We ran HSE06 on substitutional S on the O site (SO) in rutile SnO2 (charge +1, spin 1/2, about C2v symmetry, nucleus: Sn with 6 O at 2.04 to 2.08 Å, 4.85 Å from the atom with the most spin, mean of 4 alike) (remark: this charge is never the stable one; the isotropic part lacks core polarization) and found that its smallest-magnitude principal value of the ¹¹⁹Sn hyperfine tensor is 8.96 MHz, its ¹¹⁹Sn hyperfine A-tensor eigenvalue with the second-largest absolute value is 13.0 MHz and its principal ¹¹⁹Sn hyperfine coupling constant of largest magnitude is 13.1 MHz.